First-principles data

Within RPBE//rev-vdW-DF2, cyclo[C(CH(CH3)2)CH(O)CHC(CH2)CHCH]* → cyclo[C(C(CH3)2)CH(O)CHC(CH2)CHCH]* + H* on Ru(0001) (remark: not checked against measurements) is found to have a ΔEr (each adsorbed species calculated separately) of 0.30 eV.

Within rev-vdW-DF2, fluorine-assisted abstraction H2O* + F* → HF* + OH* on Mo(110) precovered with 10.7 F per nm² (1.12 nm² cell) (remark: not checked against measurements; the layer rearranges into a higher form than its reference, and a lower one may exist; an adsorbed state may be short-lived; the layer has a lower arrangement that the search missed) is found to have a ΔEr (each adsorbed species calculated separately) of 0.23 eV.

The etch step (*NH)(*O)SiF2 + HF(g) → (*O)SiF3···*NH2 (HF adding across the Si-N back bond; once the site has reacted with 1 HF) on amorphous Si2N2O surface bearing 1.7 NH2 groups, 3.4 OH groups and 3.4 NH groups per square nanometer (at the Si that starts bonded to F at 1.58, F at 1.60, O at 1.62 and N at 1.68 Å, 1.18 nm² cell) was studied in r2SCAN+rVV10 (remark: not checked against measurements; its edge-sharing tetrahedra may be unusually reactive; one patch of a glass that a learned potential made; one site of one small amorphous model; the surface is metastable, as it has a lower form), where its ΔE (separated reactants → product) equals -0.49 eV.

the reaction Ir(cyclo[CH2CHCHCHCHCH])(MeCp)* → Ir(MeCp)* + cyclo[CH2CHCHCHCHCH]* on Ir(111) was studied in rev-vdW-DF2 (remark: this method puts whole depositions too far uphill), where its ΔEr (each adsorbed species calculated separately) equals -0.78 eV.

Within rev-vdW-DF2, MoO2Cl2(ads) → MoOCl2(ads) + O(ads) on hexagonal MoSi2(10-11) (Si termination) (remark: this method puts whole depositions too far uphill) is found to have a ΔEr (each adsorbed species calculated separately) of -0.46 eV.

Within optB88-vdW//rev-vdW-DF2, the reaction CH2NC(CH3)NC* → CHNC(CH3)NC* + H* on Co(0001) (remark: not checked against measurements) is found to have a ΔEr (each adsorbed species calculated separately) of -0.21 eV.

Within optB88-vdW//rev-vdW-DF2, SiH3SiH2(ads) → SiH3(ads) + SiH2(ads) on NiSi2(111) with Si termination (remark: not checked against measurements) is found to have a ΔEr (each adsorbed species calculated separately) of -0.17 eV.

The etch step (*O)SiF3 + PF3(g) → *OPF2 + SiF4(g) (PF3 breaking the last Si-O back bond; once the site has reacted with 2 HF) on α-cristobalite SiO2(101) at a single-silanol coverage of 4.9 groups/nm² (1.63 nm² cell) was studied in HSE06-D3(BJ)//r2SCAN+rVV10 (remark: not checked against measurements), where its overall reaction energy (isolated reactants to isolated products) equals 0.08 eV.